Computed values

GGA-PBEsol run on Mg₂SrGe₂ (I4/mmm) finished: mean atomic volume = 23.0 Å³/atom
PET-MAD-S 1.6 (machine-learned potential) run on Al₄Ru₆WTi (Pmmm), 1/1 superlattice finished: G_H = 107.8 GPa, aggregate Young's modulus Y (VRH) = 274.9 GPa, Poisson's ratio from the Hill-averaged bulk and shear moduli = 0.275, longitudinal wave velocity of the polycrystalline aggregate = 6.048 km s⁻¹, v_t (polycrystal) = 3.369 km s⁻¹, elastic Debye temperature θ_D = 465.9 K
GGA-PBEsol run on CoFeMn₄Ge₂ (P4̄m2), 1/1 superlattice (remark: doubtful) finished: enthalpy of formation = -0.19 eV atom⁻¹
PET-OMat-S (machine-learned potential) run on LaScAg2Cd2P4 (P3m1), 2 + 2 superlattice finished: mean atomic volume = 21.1 Å³/atom
GGA-PBEsol run on CeCs₂I₅Br (Cm) finished: mean atomic volume = 43.6 Å³/atom
r2SCAN+rVV10 run on CoIrMo₂ (I4/mmm) finished: density of states within about 0.4 eV of the Fermi energy = 0.593 states/eV per atom
r2SCAN+D3(BJ) run on Ga₄TeSeS₂ (P3m1), 1/1 superlattice finished: mass per unit volume = 4.684 g cm⁻³, average nearest-neighbor distance = 2.428 Å, lattice parameter a = 3.753 Å, c = 15.97 Å, average bond length from Te to its 3 closest atoms = 2.578 Å, average bond length from Se to its 3 closest atoms = 2.453 Å
HSE run on CdMnCs₂Br₆ (P6̄m2), 2/2 superlattice (remark: not the ground state) finished: net spin moment = 0.50 μB per atom